DFT results

| Formula | Case | Method | Remark | Average back-bond ICOHP to Ag before surface modification (bonds that stay intact, surface Ag that receives 3 added H) [eV] | Average back-bond ICOHP to Ag after surface modification (unbroken bonds, surface Ag with 3 added H) [eV] |
|---|---|---|---|---|---|
| clean Ag(111) surface after uptake of 27.8 H atoms/nm² | periodic surface cell, 0.86 nm² in area | r2SCAN+rVV10 | a rebuilt layer, which a real surface needn't reach; from a provisional projection | -0.61 | -0.53 |